1. amorphous Si3N4 with 4.3 NH2 and 4.3 NH per 100 Å² of surface, reaction [C2H3O2]* + Ru(cymene)(chd) → [C2H3O2]Ru(cymene)* + chd (Ru(cymene)(chd) = (1,3-cyclohexadiene)(p-cymene)ruthenium) at a full inhibitor layer of acetic acid (bound by AcOH + NH2* → C2H3O2* + NH3; 4.3 per nm²), less one molecule per cell,, 1.16 nm² cell, gas at 10 Pa: transition-state theory on optB88-vdW//r2SCAN+rVV10 (remark: not checked against measurements; from a constrained structure, not a true saddle; its edge-sharing tetrahedra may be unusually reactive; one patch of a glass that a learned potential made; the slab has a lower form; the true top may be higher; with estimated vibrations) log10 of the net rate per site in s⁻¹ at 150 °C, for this reaction in the absence of competing ones -22.8, log10 of the net rate per site in s⁻¹ at 250 °C, for this reaction in the absence of competing ones -18.5, log10 of the net rate per site in s⁻¹ at 350 °C, for this reaction in the absence of competing ones -15.6
2. a-SiO2 with a surface OH coverage of 4.1 per nm², reaction O-[C3H9Si]* + HfCl4 → O-HfCl3* + [C3H9Si]Cl at a full inhibitor layer of (dimethylamino)trimethylsilane (bound by SiMe3(NMe2) + H* → SiC3H9* + C2H7N; 2.8 per nm²), less one molecule per cell,, 1.45 nm² cell, gas at 10 Pa: transition-state theory on rev-vdW-DF2//r2SCAN+rVV10 (remark: not checked against measurements; one patch of a glass that a learned potential made; the slab has a lower form; with estimated vibrations) log10 of the net rate per site in s⁻¹ at 150 °C, for this reaction in the absence of competing ones -11.2, log10 of the net rate per site in s⁻¹ at 250 °C, for this reaction in the absence of competing ones -9.1, log10 of the net rate per site in s⁻¹ at 350 °C, for this reaction in the absence of competing ones -7.7
3. bare Mo(110), reaction MoO2Cl2 → MoO2Cl2* (between the inhibitors) at a full inhibitor layer of butylamine (bound by BuNH2 → C4H10N* + ½ H2; 5.9 per nm²), 1.54 nm² cell, gas at 10 Pa: transition-state theory on optB88-vdW//r2SCAN+rVV10 (remark: not checked against measurements; from a constrained structure, not a true saddle; the adsorbed precursor is ionized, so this holds only at about one per cell; the inhibitors move aside, over an unknown barrier; the top may be a constrained point on the way into the layer; with estimated vibrations) log10 of the net rate per site in s⁻¹ at 250 °C, for this reaction in the absence of competing ones -16.2, log10 of the net rate per site in s⁻¹ at 400 °C, for this reaction in the absence of competing ones -12.7, log10 of the net rate per site in s⁻¹ at 550 °C, for this reaction in the absence of competing ones -10.4
4. pristine Ru(0001), reaction Ru(EtCp)(dmpd) → C14H19Ru* + H* (by C-H scission; Ru(EtCp)(dmpd) = (2,4-dimethylpentadienyl)(ethylcyclopentadienyl)ruthenium) at a full inhibitor layer of bis(dimethylamino)dimethylsilane (bound by SiMe2(NMe2)2 → SiC6H17N2* + ½ H2; 1.9 per nm²), less one molecule per cell,, 1.57 nm² cell, gas at 10 Pa: transition-state theory on r2SCAN+rVV10 (remark: not checked against measurements; an unconfirmed saddle; assumes that the H is carried off; with estimated vibrations) log10 of the net rate per site in s⁻¹ at 150 °C, for this reaction in the absence of competing ones 4.2, log10 of the net rate per site in s⁻¹ at 250 °C, for this reaction in the absence of competing ones 4.1, log10 of the net rate per site in s⁻¹ at 350 °C, for this reaction in the absence of competing ones 4.1
5. AlN(0001) with θ(NH2) = 0.75 and θ(NH3) = 0.25 on top-layer Al, holding the chemisorbed fragment from N-H* + MoO2Cl2 → N-MoO2Cl* + HCl, reaction MoO2Cl* + H2 → MoHOCl(OH)*, 1.00 nm² cell, gas at 10 Pa: transition-state theory on rev-vdW-DF2//r2SCAN+rVV10 (remark: not checked against measurements; the polar slab has an unscreened field; the precursor's own reaction is doubtful; the product can fall back, so it assumes a further step that takes 1 s; the reference surface relaxed to a lower form; with estimated vibrations) log10 of the net rate per site in s⁻¹ at 150 °C, for this reaction in the absence of competing ones -23.3, log10 of the net rate per site in s⁻¹ at 250 °C, for this reaction in the absence of competing ones -21.2, log10 of the net rate per site in s⁻¹ at 350 °C, for this reaction in the absence of competing ones -19.8, log10 of the net rate per site in s⁻¹ at 450 °C, for this reaction in the absence of competing ones -18.8
6. hydroxylated m-ZrO2(-111) slab carrying 4.5 bridging OH per nm², reaction O-[C4H12NSi]* + HfCl4 → O-HfCl3* + [C4H12NSi]Cl* at a full inhibitor layer of bis(dimethylamino)dimethylsilane (bound by SiMe2(NMe2)2 + H* → SiC4H12N* + C2H7N; 2.3 per nm²), less one molecule per cell,, 1.33 nm² cell, gas at 10 Pa: transition-state theory on ωB97M-V//r2SCAN+rVV10 (remark: not checked against measurements; the product can fall back, so it assumes a further step that takes 1 s; with estimated vibrations) log10 of the net rate per site in s⁻¹ at 150 °C, for this reaction in the absence of competing ones -18.0, log10 of the net rate per site in s⁻¹ at 250 °C, for this reaction in the absence of competing ones -14.5, log10 of the net rate per site in s⁻¹ at 350 °C, for this reaction in the absence of competing ones -12.2
7. bare TiN(100), reaction Mo(NMe2)4 → C8H23MoN4* + H* (by C-H scission, on the surface's metal atoms; Mo(NMe2)4 = tetrakis(dimethylamido)molybdenum) at a full inhibitor layer of aniline (bound by aniline → C6H6N* + ½ H2; 4.5 per nm²), less one molecule per cell,, 1.78 nm² cell, gas at 10 Pa: transition-state theory on rev-vdW-DF2//r2SCAN+rVV10 (remark: not checked against measurements; assumes that the H is carried off; from a constrained structure, not a true saddle; other bonds change too; with estimated vibrations) log10 of the net rate per site in s⁻¹ at 150 °C, for this reaction in the absence of competing ones -20.2, log10 of the net rate per site in s⁻¹ at 250 °C, for this reaction in the absence of competing ones -17.6, log10 of the net rate per site in s⁻¹ at 350 °C, for this reaction in the absence of competing ones -15.9
8. pristine Rh(111), reaction MoCl5 → MoCl4* + Cl*, 0.99 nm² cell, gas at 10 Pa: transition-state theory on optB88-vdW//r2SCAN+rVV10 (remark: r2SCAN+rVV10 missed its lab check on sticking probabilities; its electronic state is in doubt; r2SCAN+rVV10's magnetism here may be an artefact; the product can fall back, so it assumes a further step that takes 1 s) log10 of the net rate per site in s⁻¹ at 150 °C, for this reaction in the absence of competing ones 3.1, log10 of the net rate per site in s⁻¹ at 250 °C, for this reaction in the absence of competing ones 2.6, log10 of the net rate per site in s⁻¹ at 350 °C, for this reaction in the absence of competing ones 2.2, log10 of the net rate per site in s⁻¹ at 450 °C, for this reaction in the absence of competing ones 1.9
9. disordered RuO2/Ru(0001) with 3.8 OH nm⁻², a stand-in for ruthenium's native oxide, reaction OH* + BuSH → SBu* + H2O (BuSH = butanethiol), 1.57 nm² cell, gas at 10 Pa: transition-state theory on r2SCAN+rVV10 (remark: this method missed its lab check on sticking probabilities; one patch of a glass that a learned potential made; other bonds change too) log10 of the net rate per site in s⁻¹ at 150 °C, for this reaction in the absence of competing ones 2.3, log10 of the net rate per site in s⁻¹ at 250 °C, for this reaction in the absence of competing ones 4.0, log10 of the net rate per site in s⁻¹ at 350 °C, for this reaction in the absence of competing ones 4.1, log10 of the net rate per site in s⁻¹ at 450 °C, for this reaction in the absence of competing ones 3.6
10. amorphous Ta2O5 with 4.7 OH per nm², reaction MoOF4 → MoOF3* + F*, 1.27 nm² cell, gas at 10 Pa: transition-state theory on r2SCAN+rVV10 (remark: this method missed its lab check on sticking probabilities; includes a surface proton's move; one patch of a glass that a learned potential made; the product can fall back, so it assumes a further step that takes 1 s; the slab has a lower form; with estimated vibrations) log10 of the net rate per site in s⁻¹ at 150 °C, for this reaction in the absence of competing ones -4.8, log10 of the net rate per site in s⁻¹ at 250 °C, for this reaction in the absence of competing ones -3.7, log10 of the net rate per site in s⁻¹ at 350 °C, for this reaction in the absence of competing ones -3.5, log10 of the net rate per site in s⁻¹ at 450 °C, for this reaction in the absence of competing ones -4.7
11. a-HfO2 with a surface OH coverage of 6.7 per nm², reaction O-H* + HfCl4 → O-HfCl3* + HCl at a full inhibitor layer of hexanethiol (bound by HexSH + OH* → C6H13S* + H2O; 4.2 per nm²), 1.19 nm² cell, gas at 10 Pa: transition-state theory on r2SCAN+rVV10 (remark: not checked against measurements; from a constrained structure, not a true saddle; one patch of a glass that a learned potential made; the separated products may be too high; the true top may be higher; with estimated vibrations) log10 of the net rate per site in s⁻¹ at 150 °C, for this reaction in the absence of competing ones -5.3, log10 of the net rate per site in s⁻¹ at 250 °C, for this reaction in the absence of competing ones -4.6, log10 of the net rate per site in s⁻¹ at 350 °C, for this reaction in the absence of competing ones -4.0
12. pristine W(110), reaction HfCp(NMe2)3 → C11H22HfN3* + H* (by C-H scission; HfCp(NMe2)3 = (cyclopentadienyl)tris(dimethylamido)hafnium) at a full inhibitor layer of 3-hexyne (bound by hexyne → C6H9* + ½ H2; 3.4 per nm²), less one molecule per cell,, 1.48 nm² cell, gas at 10 Pa: transition-state theory on r2SCAN+rVV10 (remark: not checked against measurements; assumes that the H is carried off; with estimated vibrations) log10 of the net rate per site in s⁻¹ at 150 °C, for this reaction in the absence of competing ones -2.6, log10 of the net rate per site in s⁻¹ at 250 °C, for this reaction in the absence of competing ones -3.4, log10 of the net rate per site in s⁻¹ at 350 °C, for this reaction in the absence of competing ones -4.0
13. Cu2O(100) with 5.6×10¹⁴ cm⁻² bridging OH (copper native oxide model), reaction Hf(NMe2)4 → Hf(NMe2)3* + NMe2* (Hf(NMe2)4 = tetrakis(dimethylamido)hafnium) at a full inhibitor layer of aniline (bound by aniline + OH* → C6H6N* + H2O; 4.2 per nm²), less one molecule per cell,, 1.43 nm² cell, gas at 10 Pa: transition-state theory on rev-vdW-DF2//r2SCAN+rVV10 (remark: not checked against measurements; a product has no bond to the surface, and might desorb; a surface atom is drawn up, over an unknown barrier; from a constrained structure, not a true saddle; the product can fall back, so it assumes a further step that takes 1 s; the top may be a constrained point on the way into the layer; with estimated vibrations) log10 of the net rate per site in s⁻¹ at 150 °C, for this reaction in the absence of competing ones -26.3, log10 of the net rate per site in s⁻¹ at 250 °C, for this reaction in the absence of competing ones -22.5, log10 of the net rate per site in s⁻¹ at 350 °C, for this reaction in the absence of competing ones -19.9
14. bare C54-TiSi2(001) slab, reaction [C6H6N]* + Ru(tmm)(CO)3 → [C6H6N]Ru(tmm)(CO)2* + CO (Ru(tmm)(CO)3 = tricarbonyl(trimethylenemethane)ruthenium) at a full inhibitor layer of aniline (bound by aniline → C6H6N* + H*; 4.5 per nm²), less one molecule per cell,, 1.57 nm² cell, gas at 10 Pa: transition-state theory on rev-vdW-DF2//r2SCAN+rVV10 (remark: not checked against measurements; from a constrained structure, not a true saddle; the final products' energy is unknown; the slab has a lower form; with estimated vibrations) log10 of the net rate per site in s⁻¹ at 150 °C, for this reaction in the absence of competing ones -36.6, log10 of the net rate per site in s⁻¹ at 250 °C, for this reaction in the absence of competing ones -30.0, log10 of the net rate per site in s⁻¹ at 350 °C, for this reaction in the absence of competing ones -25.5
15. a-Al2O3 with a surface OH coverage of 7.2 per nm², reaction C3H9Si* + H2 → C3H10Si + H* at a full inhibitor layer of (dimethylamino)trimethylsilane (bound by SiMe3(NMe2) + H* → SiC3H9* + C2H7N; 2.7 per nm²), 1.11 nm² cell, gas at 10 Pa: transition-state theory on rev-vdW-DF2//r2SCAN+rVV10 (remark: r2SCAN+rVV10 missed its lab check on layers' densities and losses; one patch of a glass that a learned potential made; the slab has a lower form; with estimated vibrations) log10 of the net rate per site in s⁻¹ at 150 °C, for this reaction in the absence of competing ones -25.4, log10 of the net rate per site in s⁻¹ at 250 °C, for this reaction in the absence of competing ones -20.0, log10 of the net rate per site in s⁻¹ at 350 °C, for this reaction in the absence of competing ones -16.4, log10 of the net rate per site in s⁻¹ at 450 °C, for this reaction in the absence of competing ones -13.8
16. bare Cu(111), reaction [C4H10N]* + HfCp(NMe2)3 → NMe2* + [C4H10N]Hf(C5H5)(NMe2)2 (HfCp(NMe2)3 = (cyclopentadienyl)tris(dimethylamido)hafnium) at a full inhibitor layer of butylamine (bound by BuNH2 → C4H10N* + ½ H2; 6.1 per nm²), 1.48 nm² cell, gas at 10 Pa: transition-state theory on rev-vdW-DF2//r2SCAN+rVV10 (remark: not checked against measurements; a surface atom is drawn up, over an unknown barrier; an inhibitor lifts off the surface, over an unknown barrier; from a constrained structure, not a true saddle; the final products' energy is unknown; with estimated vibrations) log10 of the net rate per site in s⁻¹ at 150 °C, for this reaction in the absence of competing ones -30.7, log10 of the net rate per site in s⁻¹ at 250 °C, for this reaction in the absence of competing ones -25.4, log10 of the net rate per site in s⁻¹ at 350 °C, for this reaction in the absence of competing ones -21.7
17. amorphous TiO2 with 4.1 OH per nm², reaction C2H5O* + H2 → EtOH + H* at a full inhibitor layer of ethanol (bound by EtOH + OH* → C2H5O* + H2O; 4.1 per nm²), 1.46 nm² cell, gas at 10 Pa: transition-state theory on optB88-vdW//r2SCAN+rVV10 (remark: r2SCAN+rVV10 missed its lab check on layers' densities and losses; one patch of a glass that a learned potential made; the loss may only thin the layer) log10 of the net rate per site in s⁻¹ at 150 °C, for this reaction in the absence of competing ones -14.7, log10 of the net rate per site in s⁻¹ at 250 °C, for this reaction in the absence of competing ones -11.4, log10 of the net rate per site in s⁻¹ at 350 °C, for this reaction in the absence of competing ones -9.2, log10 of the net rate per site in s⁻¹ at 450 °C, for this reaction in the absence of competing ones -7.6